Computed values

formula & symmetry & system & method & remark & result & measured \\
\hline
Y2CoGa8 & P4/mmm, No. 123 & - & SevenNet-0 (machine-learned potential) & - & V/N 18 Å^3/atom & - \\
InScAl2N4 & P-42m & - & DFT (PBE) & - & elastic constant C33 231.2 GPa; elastic constant C44 91.37 GPa; Hill-averaged Poisson ratio 0.307; longitudinal acoustic velocity (polycrystalline average) 7.582 km s⁻¹; transverse wave speed c_T in a polycrystalline solid 3.998 km s⁻¹; Debye temperature from elastic constants 568.6 K & - \\
ZrTi4N5 & I4/m & -1% biaxial strain in the (001) plane & DFT (PBEsol) & - & average DOS within approximately ±0.2 eV of the Fermi level 0.394 states/eV per atom; energy difference ΔE with respect to the unstrained lattice 4.491 meV/atom; ⟨σ_∥⟩ (tension positive) -7.393 GPa & - \\
LaRu3Si2 & P6/mmm, No. 191 & - & PBE+rVV10L & - & computed band-gap energy 0.0 eV & LaRu3Si2 (phase not stated): band gap 0 eV (a metal, no gap) \\
ZrTa3Si4 & Pm, No. 6 & - & optB86b-vdW & doubtful: it includes the strain energy of another functional's geometry & ΔE_f -0.5 eV per atom & - \\
theta-Al2O3 & - & under uniaxial strain of +3% in the [010] direction & PBE0@PBE & - & computed band-gap energy 6.8 eV & unstrained Al2O3 (θ, C2/m): band gap 7.4 eV \\
AuCdSn2 & P-3m1, No. 164 & (10-10)-plane biaxial strain: +3%, cell clamped out of plane & r2SCAN meta-GGA & - & average DOS within approximately ±0.2 eV of the Fermi level 0.358 states/eV per atom & - \\
wurtzite AlN & - & under uniaxial strain of +1.5% in the [11-20] direction & DFT (PBEsol) & - & energy difference ΔE with respect to the unstrained lattice 2.216 meV/atom; applied uniaxial stress (σ > 0 for tension) 4.576 GPa & - \\
Cd2STe & P-4m2 & - & r2SCAN meta-GGA & - & lowest zone-center optical phonon frequency (negative if imaginary) 42.41 cm-1 & - \\
Mg4TiSiO8 & P3m1, No. 156 & - & DFT (PBEsol) & doubtful & CBM effective mass 0.71 mₑ & - \\
FeNiB & Ima2, No. 46 & +3.6% (001) biaxial strain & DFT (PBEsol) & doubtful & energy difference ΔE with respect to the unstrained lattice 25.40 meV/atom & - \\
WReS4 & Cm, No. 8 & -1.5% (100) biaxial strain & r²SCAN+D3(BJ) & - & distance from tungsten to the furthest atom in its first coordination sphere 2.433 angstrom; lattice strain Δd/d_0 of the (100) planes 1.130 % & - \\
InGaZnO4 & R3m, No. 160 & - & SevenNet-0 (machine-learned potential) & - & V/N 12 Å^3/atom & - \\
CdZnSeTe & P3m1 & - & RPBE & - & computed smallest valence-to-conduction band gap at the same k-point 0.790 eV & - \\
Sr2RuNbO6 & I4/m, No. 87 & -0.75% (001) biaxial strain & HSE06 hybrid DFT & - & largest atomic spin magnetic moment 0.614 μ_B & - \\
Li12TeMoN8 & P-4m2, No. 115 & - & PET-OMat-S (machine-learned potential) & without LO-TO splitting & highest optical phonon frequency at Γ 842 cm-1 & - \\